Simulation summary

MoSiC2 (P3m1, no. 156) (biaxially strained by -1.5% in the (0001) plane) was studied in PBEsol, where its DOS near EF (about ±0.2 eV) equals 0.413 states/eV per atom.

zinc-blende NbN (F-43m) was studied in PBE (remark: doubtful: it includes the strain energy of another functional's geometry), where its energy relative to the rock-salt phase equals 241.8 meV per atom.

Within SCAN, BeSe (beryllium selenide) (P6_3/mmc, no. 194) is found to have an E − EZB of 559.4 meV per atom.

Within r²SCAN, MoReTe4 (P-6m2, no. 187) (at p = 0.5 GPa) is found to have a net magnetic moment μ of 0.16 μ_B/atom.

Within PBEsol, La3Sc3Hg2C2 (P-4m2) is found to have a DOS near EF (about ±0.2 eV) of 0.779 states/eV per atom.

beta-lithium aluminide (Fd-3m, no. 227) was studied in PBE, where its lowest Γ-point phonon frequency excluding acoustic modes (imaginary reported as negative) equals 275.9 cm-1.

Within r²SCAN, Sr2LaTaAs4 (C2/m) (+0.5% uniaxial strain along [010]) is found to have a DOS near EF (about ±0.2 eV) of 0.152 states/eV per atom.

InGaSeS (P3m1, no. 156) was studied in r2SCAN+D4, where its CBM effective mass equals 0.16 m₀.